Calculated properties

formula  space group  theory  result
La₂PdAu  Amm2, orthorhombic  r2SCAN meta-GGA  nearest neighbours (Pd–Au) 3.07 Å; nearest neighbours (La–Pd) 3.14 Å
Y2Mn3Ge5  Ibam  r2SCAN meta-GGA  nearest neighbours (Mn–Ge) 2.39 Å; nearest neighbours (Y–Ge) 2.97 Å
Mg4IrAg2  R-3m  r2SCAN meta-GGA  nearest neighbours (Mg–Ag) 2.69 Å; nearest neighbours (Mg–Ir) 2.76 Å
La₂Pd₉Ga  Cmmm, orthorhombic  r2SCAN meta-GGA  nearest neighbours (Pd–Ga) 2.63 Å; nearest neighbours (Pd–Pd) 2.63 Å; nearest neighbours (La–Pd) 3.05 Å
NdCu9Al2  I41/amd  r2SCAN meta-GGA  nearest neighbours (Cu–Al) 2.46 Å; nearest neighbours (Nd–Cu) 3.17 Å
ScMnRh₂  P4/mmm, tetragonal  r2SCAN meta-GGA  nearest neighbours (Mn–Rh) 2.68 Å; nearest neighbours (Sc–Rh) 2.74 Å
BaPd₂AsP  I4/mmm, tetragonal  r2SCAN meta-GGA  nearest neighbours (Pd–P) 2.43 Å; nearest neighbours (Pd–As) 2.62 Å; nearest neighbours (Ba–P) 3.37 Å
LaRh₆Sn₄  P-6m2, hexagonal  r2SCAN meta-GGA  nearest neighbours (Rh–Sn) 2.62 Å; nearest neighbours (La–Sn) 3.30 Å